r2SCAN gives Ir₂MnGa [R-3m] a density of 14.95 g/cm³, an energy above competing phases of 182 meV/atom, a cohesive energy of 5.40 eV/atom and a states at Fermi level of 0.50 per eV per atom.
r2SCAN gives Ba₂CuZrN₃ [Cmce] a density of 5.77 g/cm³, an energy above competing phases of 41 meV/atom and a cohesive energy of 5.05 eV/atom.
r2SCAN predicts that AlPO4 [Pnma] has a density of 3.41 g/cm³, an energy above competing phases of 61 meV/atom and a cohesive energy of 5.86 eV/atom. As measured, AlPO4 (berlinite, P3121) has a density of 2.56 g/cm³.
r2SCAN predicts that Mn₂Ga₆P [P222₁] has a density of 5.96 g/cm³, an energy above competing phases of 73 meV/atom, a cohesive energy of 3.16 eV/atom and a states at Fermi level of 0.29 per eV per atom.
r2SCAN gives Co6InN3 [Cmcm] a density of 5.29 g/cm³, an energy above competing phases of 106 meV/atom, a cohesive energy of 4.43 eV/atom and a states at Fermi level of 0.46 per eV per atom.
r2SCAN+U+rVV10 predicts that Fe₂O(SO₄)₂ [C2/m] has a density of 3.56 g/cm³ and an energy above competing phases of 0 meV/atom.
r2SCAN gives Ba₂ZnZrS₅ [Pnma] a density of 4.11 g/cm³, an energy above competing phases of 62 meV/atom and a cohesive energy of 4.78 eV/atom.
r2SCAN predicts that TaFeSi [Pnma] has a density of 10.76 g/cm³, an energy above competing phases of -63 meV/atom, a cohesive energy of 6.29 eV/atom and a states at Fermi level of 0.57 per eV per atom.